DFT results

At the RPBE + transition-state theory with a kT/h prefactor level, a Si DB with two Si and one O nearest neighbours near the interface of Si(001)/SiO2/HfO2:Al (0.5 Å into the Si from interface 1, the upper (001) face of Si against SiO2, total charge 0, reaction: Si• + H2 → Si-H + H) (remark: one path at one site in one model; the same calculation in HSE06 missed its lab check) shows a log10(k_f/s⁻¹) with zero-point energy correction at 125 °C of 1.1 and a log10(k_f/s⁻¹) with zero-point energy correction at 400 °C of 6.2.
At the ωB97X-D3(BJ) level, the protolytic ligand substitution of PtCl2(CO)2(g) with (CH3)3CNH2(g) that produces Pt((CH3)3CNH)Cl(CO)2(g) and releases HCl(g) shows a reaction entropy change ΔS at 298 K and a pressure of 1 bar of -32.1 J/(mol K) and a ΔZPE of reaction of -11.0 kJ/mol.
According to PBE0-D3(BJ)//ωB97X-D3(BJ), Cl⁻ production by DEA to gas-phase ZrH2Cl with ZrH2 as the neutral fragment (remark: not checked against measurements; a structure keeps a stray imaginary mode) has a thermodynamic threshold energy at 0 K of 1.73 eV.
According to PW6B95-D3(BJ)//ωB97X-D3(BJ), the gas-phase reaction SiCl3(CH2CH2CH3) + Si(NH2)(OSiH3)3 → SiCl2(NH2)(CH2CH2CH3) + SiCl(OSiH3)3 (second reactant: a molecular model of an amino group on oxide; surface modeled: silicon oxynitride) (remark: not checked against measurements) has a TS enthalpy at 298 K relative to separated reactants (singlet pathway, step 1 of 2) of 35.6 kJ/mol.
At the LAK + Boltzmann transport with a constant mean free path level, TaNiP [No. 62] (r2SCAN structure, axes b < a < c) (remark: not checked against measurements) shows an orbital MR (B ⊥ I, Bλ = 100 T nm, three-axis average) of 6.9 %, an orbital MR (B ⊥ I, Bλ = 1000 T nm, three-axis average) of 190 %, a longitudinal orbital magnetoresistance Δρ/ρ at Bℓ = 100 T nm, averaged over three axes of 3.8 % and a longitudinal orbital magnetoresistance Δρ/ρ at Bℓ = 1000 T nm, averaged over three axes of 45 %.
At the ωB97M-V/C-PCM//B3LYP-D4 with no outer waters level, the aqueous equilibrium [Al(H2O)6]³⁺ + C6H4NO2⁻ ⇌ [Al(C6H4NO2)(H2O)4]²⁺ + 2 H2O (ligand, in any protonation state: picolinate) (remark: the same calculation in ωB97M-V/SMD missed its lab check) shows a log10 of the complex formation constant at 25 °C of 25.1.
At the PBEsol level, a Ru vacancy in a stack of amorphous SiO2 between Ru(0001) electrodes with 1.1 more O per nm² (4.2 Å inside the electrode from interface 1, at a site bonded to 12 Ru, 10.5×10¹³ per cm²) (remark: one site in one model; not checked against measurements) shows a formation energy at the electrode's Fermi level (against hcp Ru) of 3.04 eV.
At the RPBE at r2SCAN's lattice level, a pair made of Si-site Ga and interstitial H in α-quartz SiO2 (charge 0, C1 symmetry, local vibrational mode: the only one, mainly a stretch of O-H) shows a vibrational frequency in the harmonic approximation of 3468 cm-1.
According to rev-vdW-DF2, SiH3SiH2SiH2/CoSi2(111) (Si-terminated, Si precoverage 16.1 nm⁻²) (1.12 nm² cell) (remark: this method missed its lab check on clean surfaces; a pose with a barely broken bond is lower; an adsorbed state may be short-lived) has a change in adsorption energy relative to the clean surface (positive = weaker binding) of 0.17 eV.
At the HSE06 level, a pair made of a N interstitial and a N interstitial in AlN (in its lowest form at each charge) (remark: not checked against measurements) shows a formation energy change ΔE_form at the VBM for defect charge +1 and a -1.5% hydrostatic change in cell volume of 370 meV, a formation energy change ΔE_form at the VBM for defect charge +1 and a +1.5% hydrostatic change in cell volume of -357 meV, a formation energy at -2% (001) biaxial strain relative to the unstrained crystal, charge state +1, Fermi level at the valence band maximum of 943 meV, a formation energy at +2% (001) biaxial strain relative to the unstrained crystal, charge state +1, Fermi level at the valence band maximum of -884 meV, a change in defect formation energy at -1% strain under uniaxial stress along [100] for charge state +1, most favorable orientation, Fermi level at the VBM of 7 meV and a change in defect formation energy at +1% strain under uniaxial stress along [100] for charge state +1, most favorable orientation, Fermi level at the VBM of -240 meV.
At the one-shot HSE06 on r2SCAN+rVV10 orbitals and geometries level, a slab model of the orthorhombic Pca21 ZrO2 (001) surface (free-standing, 6 cation layers) (polar axis c, 1×2 cell, with 2 × (OH⁻ added on the positive face and H⁺ added on the negative face), doped with 1 Ge for Zr per 53 Å² cell, dopants in the outermost cation layer at the polarization's negative face) (remark: the same calculation in r2SCAN+rVV10 missed its lab check) shows a segregation energy from the film's middle (negative if favorable) of -1.536 eV per Ge.
At the rev-vdW-DF2 level, solid Ga(C4H10NO)(Me)2 (C4H10NO has SMILES CNCCC[O-]) (molecular crystal, space group P21, 2 formula units per primitive cell) (remark: this method missed its lab check on differences between like compounds) shows a Δ_subE_ZPE of -4.5 kJ/mol.
At the RPBE level, interstitial F at the coincidence interface of B20 CoSi(001) with Ta-terminated WC-type TaN(0001) (one solute atom per 1.54 nm², matched at 8:21 surface cells, rotated by 0°, TaN strained by -0.5% and -1.5%) (remark: the same calculation in r2SCAN missed its lab check; an idealized interface, with no sites tried inside the TaN; the interface was relaxed in a higher electronic state; the host has moments that may be an artifact; the conductor would break within itself first) shows a Rice-Wang embrittlement energy per solute atom, signed negative for embrittlers and positive for cohesion enhancers, solute ending up on the CoSi fracture surface of -2.52 eV.
According to LAK on r2SCAN geometries, an In atom (with a share of the trapped electrons; neighbours O at 2.20, 2.22, 2.32 and 2.45 Å; nearest metal In at 3.05 Å; 3.1 Å from the defect) at interstitial H (charge -1; as a hydroxyl; nearest metals In at 2.6 Å, Ga at 2.6 Å, In at 2.8 Å, In at 2.8 Å and In at 3.1 Å) in amorphous In-Ga oxide (In:Ga = 3:1) (remark: such values missed their lab check, which had only other elements; a learned potential made the glass; it may ionize in a larger cell; metals trap two of the electrons, and in HSE06 such forms are almost never as stable as charge +1; includes a lasting rearrangement of the glass; the sign means little, as η is near 1) has a ¹¹⁵In quadrupole coupling C_Q (eQV_zz/h) of 236 MHz and an asymmetry parameter of the nuclear quadrupole interaction of 0.98.
At the rev-vdW-DF2//r2SCAN+rVV10 level, the reaction N(surface) + 3/2 F2(g) → 3 F(surface) + 1/2 N2(g) on rearranged form of amorphous Si3N4 with F and NH, after replacing 3.4 N per nm² by 3 F each (1.16 nm² cell) (remark: not checked against measurements; a rebuilt layer, which a real surface needn't reach; its edge-sharing tetrahedra may be unusually reactive; one patch of a glass that a learned potential made) shows an average ΔE of reaction over the coverage range from zero to the present coverage of -10.83 eV.
According to HSE06 on r2SCAN geometries, a Ga atom (bonded to 5 O; 3.71 Å from the defect) at interstitial H (charge -1; as H on metal; nearest metals Ga at 1.5 Å, Ga at 2.9 Å, Ga at 2.9 Å, Ga at 3.0 Å and Ga at 3.3 Å) in am-Ga2O3 (remark: such values missed their lab check; a learned potential made the glass; usually not the lowest form at this charge; the sign means little, as η is near 1) has a ⁷¹Ga quadrupole coupling C_Q (eQV_zz/h) of -24.1 MHz.